PBEsol ΔSCF on r2SCAN+rVV10 geometries predicts that a Si atom (in C4H12NSi; bonded to 2 C and N, and to C of the surface) of reacted SiMe3(NMe2) (split into C4H12NSi (on C and Si) and CH3 (on Si)) on bare 4H-polytype SiC(11-20) (adsorbed at an areal density of 0.93/nm²) (remark: not checked against measurements; other products may be lower) has a Si 2p3/2 core-level shift (CLS) referenced to Si with one N and 3 C neighbors in the free SiMe3(NMe2) molecule of 0.90 eV.

PBEsol ΔSCF on r2SCAN+rVV10 geometries gives a Si atom (bonded to 3 H and N, and to 2 Mo of the surface) of intact adsorbed SiH3(NMe2) on bare Mo(110) slab (adsorbed at an areal density of 0.89/nm²) (remark: not checked against measurements; at best metastable, as a reacted form is lower) a core-level Si 2p3/2 binding-energy shift (relative to Si bonded to 3 H and N in gaseous SiH3(NMe2), after adding the adsorbate-free surface's work function) of -1.60 eV.

HSE06 ΔSCF on r2SCAN+rVV10 geometries predicts that a Si atom (in Cl3Si; bonded to 3 Cl, and to Zn of the surface) of the adsorbed product of the step Si2Cl6 → SiCl3* + SiCl3* (SiCl3 = trichlorosilyl) on clean wurtzite ZnO(10-10) (adsorbed at an areal density of 0.75/nm²) (remark: not checked against measurements; the product may have lower forms) has a Si 2p3/2 binding energy shift relative to Si bonded to 3 Cl and Si in gas-phase Si2Cl6 of -1.84 eV.

r2SCAN ΔSCF on r2SCAN+rVV10 geometries predicts that a Si atom (in Cl3Si; bonded to 3 Cl, and to Si of the surface) of the adsorbed product of the step SiCl3* → SiCl2* + Cl* (earlier: Si2Cl6 dissociates at its bond to SiCl3; SiCl3 = trichlorosilyl) on bare β-Si3N4(0001) (coverage 0.67 per nm²) (remark: not checked against measurements; the surface is metastable, as it has a lower form; the product may have lower forms) has a Si 2p3/2 binding energy shift relative to Si bonded to 3 Cl and Si in gas-phase Si2Cl6 of -1.61 eV, an initial-state contribution to the Si 2p3/2 core-level shift relative to Si bonded to 3 Cl and Si in gas-phase Si2Cl6 of -0.50 eV and a final-state contribution to the Si 2p3/2 core-level shift relative to Si bonded to 3 Cl and Si in gas-phase Si2Cl6 of -1.11 eV.

PBEsol ΔSCF on r2SCAN+rVV10 geometries gives a Si atom (bonded to 4 O, and to O of the surface) of intact adsorbed Si(OEt)4 on hydroxylated monoclinic ZrO2(-111), with 4.5 bridging OH per nm² (coverage 0.75 per nm²) (remark: not checked against measurements; a bond of the surface opens) a core-level Si 2p3/2 binding-energy shift (relative to Si bonded to 4 O in gaseous Si(OEt)4) of 0.05 eV.

PBEsol ΔSCF on r2SCAN+rVV10 geometries predicts that a Si atom (in C4H11O3Si; bonded to 3 O, and to O of the surface) of the adsorbed product of the step O-Si(OEt)3* + H2O → O-Si(OH)(OEt)2* + EtOH (earlier: Si(OEt)4 binds at O-H and loses OEt as EtOH) on non-crystalline InGaZnO4 carrying 6.9 OH per nm² of surface (adsorbed at an areal density of 0.86/nm²) (remark: not checked against measurements; one small patch, and a learned potential made the glass; the surface is metastable, as it has a lower form; the product may have lower forms) has a core-level Si 2p3/2 binding-energy shift (relative to Si bonded to 4 O in gaseous Si(OEt)4) of -1.12 eV.

HSE06 ΔSCF on r2SCAN+rVV10 geometries predicts that a Si atom (in Cl5Si2; bonded to 2 Cl and Si, and to O of the surface) of the adsorbed product of the step O-H* + Si2Cl6 → O-Si(SiCl3)Cl2* + HCl (SiCl3 = trichlorosilyl) on GaN(0001) with 75% OH and 25% H2O on the top-layer Ga sites (adsorbed at an areal density of 0.95/nm²) (remark: not checked against measurements; the slab has an unscreened polarization field; the surface is metastable, as it has a lower form; the product may have lower forms) has a Si 2p3/2 binding energy shift relative to Si bonded to 3 Cl and Si in gas-phase Si2Cl6 of -2.00 eV.

PBEsol ΔSCF on r2SCAN+rVV10 geometries predicts that a Si atom (in F3Si; bonded to 3 F, and to O of the surface) of reacted SiF4 (split into F3Si (on Hf and O) and F (on Hf)) on fluorinated monoclinic HfO2(001), with 7.6 bridging F per nm² (coverage 0.95 per nm²) (remark: not checked against measurements; one of several forms of this termination; the surface is metastable, as it has a lower form; other products may be lower) has a ΔBE(Si 2p3/2) vs. gas-phase SiF4 (reference Si bonded to 4 F) of -1.59 eV.

HSE06 ΔSCF on r2SCAN+rVV10 geometries predicts that a Si atom (bonded to O and 3 C) of intact adsorbed SiMe3(OMe) on bare anatase TiO2(101) (coverage 0.86 per nm²) (remark: not checked against measurements) has a core-level Si 2p3/2 binding-energy shift (relative to Si bonded to O and 3 C in gaseous SiMe3(OMe)) of 0.45 eV.

HSE06 ΔSCF on r2SCAN+rVV10 geometries gives a Si atom (in Cl3Si; bonded to 3 Cl, and to 2 N of the surface) of the adsorbed product of the step N-H* + SiCl4 → N-SiCl3* + HCl on AlN(10-10), with one NH2 on each top Al and one H on each top N (coverage 1.08 per nm²) (remark: not checked against measurements; the product may have lower forms) a ΔBE(Si 2p3/2) vs. gas-phase SiCl4 (reference Si bonded to 4 Cl) of -3.82 eV.

r2SCAN ΔSCF on r2SCAN+rVV10 geometries gives a Si atom (in SiH2; bonded to 2 H, and to 2 O of the surface) of reacted SiH2I2 (split into SiH2 (on O) and 2 × I (on Ga)) on beta-Ga2O3 (010) (clean surface) (adsorbed at an areal density of 0.73/nm²) (remark: not checked against measurements; the surface is metastable, as it has a lower form; other products may be lower) a Si 2p3/2 core-level shift relative to Si bonded to 2 H and 2 I in gas-phase SiH2I2 of -0.02 eV, a Si 2p3/2 core-level shift excluding final-state screening (vs. Si coordinated to 2 H and 2 I in SiH2I2 gas) of 0.69 eV and a ΔBE_final(Si 2p3/2) (screening term, vs Si bonded to 2 H and 2 I in gas-phase SiH2I2) of -0.71 eV.

r2SCAN ΔSCF on r2SCAN+rVV10 geometries predicts that a Si atom (in Cl4Si2; bonded to 3 Cl and Si) of the adsorbed product of the step O-H* + O-Si(SiCl3)Cl2* → (O)2Si(SiCl3)Cl* + HCl (earlier: Si2Cl6 binds at O-H and loses Cl as HCl; SiCl3 = trichlorosilyl) on Si(100)-(2×1):H,OH with one of each on every dimer and all OH along the same edge of the row (adsorbed at an areal density of 0.85/nm²) (remark: not checked against measurements; the surface is metastable, as it has a lower form; the product may have lower forms) has a Si 2p3/2 binding energy shift relative to Si bonded to 3 Cl and Si in gas-phase Si2Cl6 of -1.78 eV, an initial-state contribution to the Si 2p3/2 core-level shift relative to Si bonded to 3 Cl and Si in gas-phase Si2Cl6 of -0.78 eV and a final-state contribution to the Si 2p3/2 core-level shift relative to Si bonded to 3 Cl and Si in gas-phase Si2Cl6 of -1.00 eV.